DFT results

Q: What does phonons alone in r2SCAN, at 300 K give for tetragonal Ti2PdSb3 in P-4m2, No. 115?
A: The electronic mean free path ℓ at room temperature is 3.5 nm.

Task: estimate the r2SCAN, of the electrons alone result for half-Heusler FeTiTe.
Answer: refractive index 4.384 and Δn 0.000

Measurements on MgH2 (P42/mnm) find a formation enthalpy of -75.3 kJ/mol, or -0.26 eV/atom (298.15 K).
Task: estimate the r2SCAN+rVV10 result for α-MgH2 in P42/mnm.
Answer: heat of formation -0.28 eV/atom

Task: estimate the r2SCAN+rVV10 result for rhombohedral Li3B4 in R-3m, No. 166.
Answer: heat of formation -0.10 eV/atom

Q: What does r²SCAN give for TbNi2Pb in Fm-3m?
A: The ρ is 11.52 g cm⁻³, the energy relative to competing phases is 156 meV/atom and the D(E_F) is 0.72 per eV per atom.

Task: estimate the r2SCAN+rVV10 result for rhombohedral PtTe in R-3m, No. 166 (wavelength: 633, thickness: 10).
Answer: b* 6, C*_ab 7, fraction of incident solar radiation absorbed by a flat surface 37 %, luminous transmittance in daylight (10 nm film) 23 %, hyperbolic bandwidth 0.00 eV and reflectance contrast between polarisations at 633 nm 6 points

Q: What does r2SCAN with the coupling to phonons give for ScTiN2 in R-3m?
A: The Sommerfeld constant γ from r2SCAN is 4.52 mJ/(mol K²).

Q: What does r2SCAN+rVV10 give for Cs3Bi2Br9 in P-3m1?
A: The electron density-of-states effective mass is 0.43 m_0, the electron effective mass in the lightest direction is 0.34 m_0, the electron effective mass in the heaviest direction is 0.74 m_0, the vertical energy gap from the conduction band edge to the next band up is 0.79 eV, the hole DOS mass is 3.32 m_0 and the smallest principal effective mass of holes is 0.64 m_0.

Task: estimate the HSE result for rhombohedral Ba4ZrO6 in R-3c, No. 167.
Answer: calculated minimum direct energy gap 4.58 eV

Q: What does r²SCAN give for CaC4O4 in C2/m?
A: The r2SCAN electronic dielectric constant is 2.95.

Experimentally, CuS2 (pyrite type, Pa-3) has a density of 4.24 g/cm³.
Task: estimate the r2SCAN+rVV10 result for rhombohedral CuS2 in R-3m, No. 166.
Answer: ρ 4.17 g cm⁻³, energy relative to competing phases 42 meV/atom, atomization energy per atom 3.60 eV/atom and D(E_F) 0.42 per eV per atom

Q: What does r²SCAN give for orthorhombic NbRhSb in Pnma, No. 62?
A: The heat of formation is -0.38 eV/atom.